Formula & Symmetry & Case & Functional & Remark & Energy of substitution [eV] \\
\hline
D019 WCo$_3$ & - & Sb-for-Co substitution, substituted fraction x = 1/18 & r2SCAN+rVV10 & doubtful: it includes the strain energy of another functional's geometry & 1.64 \\
monoclinic ordered RhGe$_{0.75}$Si$_{0.25}$ & Pm, no. 6 & Al-for-Ge substitution (site 3 of 3), substituted fraction x = 1/12 & HSE06 & - & -0.42 \\
trigonal Sc$_2$In$_3$GaN$_6$ & P3m1, no. 156 & Ge-for-In substitution (site 1 of 3), substituted fraction x = 1/9 & PBEsol & - & 0.83 \\
4H-SiC & P63mc & Zn substituting for Si (site 2 of 2), 1 in 16 & r2SCAN & - & 4.34 \\
cubic V$_3$W$_5$ & Im$\bar{3}$m, no. 229 & Ti-for-W substitution (next to 6 V and 2 W), substituted fraction x = 1/20 & MS0 & doubtful: it includes the strain energy of another functional's geometry & 0.41 \\
orthorhombic CrAl$_2$ & Cmcm, no. 63 & Ga-for-Al substitution (next to 8 Al and 6 Cr), substituted fraction x = 1/32 & r2SCAN & - & 0.26 \\
monoclinic V$_3$Mo$_8$ & C2/m, no. 12 & Nb-for-vanadium substitution (site 2 of 2), substituted fraction x = 1/9 & SOGGA11 & doubtful: it includes the strain energy of another functional's geometry & 0.10 \\
rock-salt GaN & - & Ca-for-Ga substitution, substituted fraction x = 1/16 & r2SCAN+D3(BJ)-ATM & - & -0.31 \\
U2Co2Al & P4/mbm & Mn substituting for Co, 1 in 12 & r2SCAN+rVV10 & - & 0.22 \\
orthorhombic ordered W$_{0.5}$Mo$_{0.5}$S$_{0.5}$Se$_{1.5}$ & Pmm2, no. 25 & Sb-for-S substitution, substituted fraction x = 1/8 & mBEEF & doubtful: it includes the strain energy of another functional's geometry & 2.47 \\
Ta2VO6 & P42/mnm & W substituting for Ta, 1 in 8 & r2SCAN & not the ground state & 3.51 \\
monoclinic ordered Ga$_{1.5}$Al$_{0.5}$Se$_{0.5}$Te$_{2.5}$ & Cm, no. 8 & N-for-Se substitution, substituted fraction x = 1/5 & PBEsol & - & 2.41 \\
monoclinic Ga$_3$Al$_3$P$_5$As & P2, no. 3 & Ge-for-Al substitution (next to 1 As and 3 P), substituted fraction x = 1/6 & LDA & doubtful: it includes the strain energy of another functional's geometry & 1.88 \\
Cd2GeAs4 & Pnma & V substituting for Cd, 1 in 8 & r2SCAN & - & 0.28 \\
orthorhombic Zr$_3$CAs & Cmcm, no. 63 & P-for-As substitution, substituted fraction x = 1/6 & LDA & doubtful: it includes the strain energy of another functional's geometry & -0.37 \\
trigonal Zr$_6$CuGa$_2$ & P31m, no. 157 & Sn-for-Ga substitution, substituted fraction x = 1/12 & HSE06 & doubtful: the cells may differ in a second way, such as a distortion that only some of them made, so their differences needn't come from the stated change & -0.34 \\